Calculated properties

Task: estimate the r²SCAN+rVV10 result for cesium metaarsenite (CsAsO₂) (space group Pbcm, #57).
Answer: principal component of the electric field gradient at the arsenic nucleus -32.07 10²¹ V/m², asymmetry parameter of the electric field gradient at the arsenic site 0.25, ⁷⁵As NQR frequency 121.8 MHz and ⁷⁵As quadrupole coupling constant 241.2 MHz

Q: What does r²SCAN+rVV10 give for K₂PdAs₂ (space group Cmcm, #63)?
A: The principal component of the electric field gradient at the arsenic nucleus is 13.67 10²¹ V/m², the asymmetry parameter of the electric field gradient at the arsenic site is 0.02, the ⁷⁵As NQR frequency is 51.39 MHz and the ⁷⁵As quadrupole coupling constant is 102.77 MHz.

Q: What does r²SCAN+rVV10 give for rhodium diarsenide (RhAs₂) (space group P2₁/c, #14)?
A: The principal component of the electric field gradient at the arsenic nucleus is -15.04 10²¹ V/m², the asymmetry parameter of the electric field gradient at the arsenic site is 0.61, the ⁷⁵As NQR frequency is 59.92 MHz and the ⁷⁵As quadrupole coupling constant is 113.1 MHz.

Q: What does r²SCAN+rVV10 give for Pd₄PbSb₂As (space group Imm2, #44)?
A: The principal component of the electric field gradient at the arsenic nucleus is -3.80 10²¹ V/m², the asymmetry parameter of the electric field gradient at the arsenic site is 0.86, the ⁷⁵As NQR frequency is 16.0 MHz and the ⁷⁵As quadrupole coupling constant is 28.6 MHz.

Task: estimate the r²SCAN+rVV10 result for potassium arsenite (KAsO₂) (space group Pbcm, #57).
Answer: principal component of the electric field gradient at the arsenic nucleus -31.74 10²¹ V/m², asymmetry parameter of the electric field gradient at the arsenic site 0.30, ⁷⁵As NQR frequency 121.1 MHz and ⁷⁵As quadrupole coupling constant 238.7 MHz